Pd at the Σ17 (410)[001] symmetric tilt grain boundary in fcc Cu, substituting on the most open Cu site, one solute atom per 0.79 nm²
functional: DFT (r2SCAN)
remark: this method missed its lab check
energy of the segregated solute minus that of the solute on a substitutional site in bulk Cu: -0.51 eV